{"compound": "Li2CuSb", "space_group": "F-43m, #216", "method": "DFT-r2SCAN", "crystal density [g/cm3]": 5.30, "signed distance to the hull of all other phases (positive above) [meV/atom]": 27, "atomisation energy per atom [eV atom⁻¹]": 2.87}
{"compound": "gold(I) cyanide", "space_group": "P6mm, #183", "method": "DFT-HSE06", "calculated band-gap energy [eV]": 1.72}
{"compound": "AgZn3", "space_group": "P6_3/mmc, #194", "method": "PBEsol, fully quasi-harmonic", "average linear CTE at 300 K from full quasi-harmonic PBEsol calculations [ppm/K]": 26.7}
{"compound": "WBe2B2", "space_group": "P-3m1, #164", "method": "DFT-r2SCAN", "total magnetic moment per atom [μB/atom]": 0.00}
{"compound": "Mn4AlB4", "space_group": "Immm, #71", "method": "DFT-r2SCAN", "signed distance to the hull of all other phases (positive above) [meV/atom]": 35, "density of states at the Fermi level [per eV per atom]": 0.41}
{"compound": "TlPSe2S", "space_group": "Immm", "system": "start: r²SCAN", "method": "G0W0 from r2SCAN", "lowest direct Eg^QP (G0W0 from r2SCAN) [eV]": 2.26, "Eg,dir − Eg (G0W0 on r2SCAN) [eV]": 0.01}
{"compound": "CsAgS", "space_group": "Cmcm, #63", "method": "G0W0 from r2SCAN (with r2SCAN's spin-orbit coupling added)", "calculated minimum direct band gap (G0W0+SOC) [eV]": 3.81, "calculated G0W0+SOC direct–fundamental gap difference [eV]": 0.31}
{"compound": "nitryl chloride", "space_group": "P2_1, #4", "method": "r2SCAN+rVV10", "crystal density [g/cm3]": 1.97, "signed distance to the hull of all other phases (positive above) [meV/atom]": 31, "atomisation energy per atom [eV atom⁻¹]": 3.12}